Computed values

K<sub>2</sub>O<sub>3</sub>PbSn (space group No. 5) / SevenNet-l3i5 (machine-learned potential) / average volume per atom 22 A^3/atom
Ru5Ni (space group P-3m1) / WC / DOS near E<sub>F</sub> (about ±0.4 eV) 0.979 states/eV per atom